Formula & System & Functional & Remark & Result \\
\hline
HfS2 (P-3m1) with Cl on 1.04% of the S sites (3.1×10²⁰ cm⁻³) & bulk layered crystal, periodic array of neutral dopants, at the undoped r2SCAN+rVV10 lattice, no spin-orbit coupling & r²SCAN on r²SCAN+rVV10 geometries & not checked against measurements & theoretical band gap of the undoped host 1.388 eV \\
bulk AlP (F-43m) in which 3.12% of the aluminum sites are occupied by tin (impurity density 7.6×10²⁰ cm⁻³) & periodic array of neutral dopants, at the undoped r2SCAN lattice, no spin-orbit coupling & r²SCAN & not checked against measurements & theoretical band gap of the undoped host 1.933 eV \\
Ge (Fd-3m) with Be on 3.12% of the Ge sites (1.4×10²¹ cm⁻³) & periodic array of neutral dopants, at the undoped r2SCAN lattice, no spin-orbit coupling, conduction band edge taken at L & HSE06 on r²SCAN geometries & not checked against measurements; the band edge that is followed isn't the host's outermost in this method & theoretical band gap of the undoped host 0.733 eV \\
InGaZnO$_{4}$:B (R3m) at a doping concentration of 7.7×10²⁰ cm⁻³ (6.25% of Ga replaced) & crystal with Ga and Zn in separate layers, periodic array of neutral dopants, at the undoped r2SCAN lattice, site symmetry m, no spin-orbit coupling & LAK on r²SCAN geometries & not checked against measurements & theoretical band gap of the undoped host 1.978 eV; theoretical gap between the doped cell's filled and empty bands (at the sampled k-points) 1.681 eV \\